Simulation summary

Task: estimate the PBEsol + Boltzmann transport result for CsCl-type NiAl(110) with an ordered adlayer of one H atom per primitive surface cell (primitive surface cell) (remark: the same calculation in r2SCAN missed its lab check on pure metals; the layer's order was imposed; the layer has no moiré or disorder to scatter from).
Answer: 1 - p (0 for a specular surface) 0.783, Δρ·d per surface, thick-film limit, averaged over current directions 10.79 μΩ cm nm, resistivity increase due to surface scattering times film thickness, per surface, for thick films carrying current along [001] 7.62 μΩ cm nm and resistivity increase due to surface scattering times film thickness, per surface, for thick films carrying current along [1-10] 13.94 μΩ cm nm

Task: estimate the r2SCAN + Boltzmann transport result for hcp Ru (0001) facet carrying one C adatom per cell (A = 101 Å² per surface cell) (remark: this method missed its lab check).
Answer: 1 - p (0 for a specular surface) 0.412, dρ/d(1/t) per surface in the thick-film limit 2.95 μΩ cm nm, cross section for diffuse scattering per defect 38.2 Å² and excess ρ·t over the clean surface for a normalized defect density of 1 nm⁻² 2.73 μΩ cm nm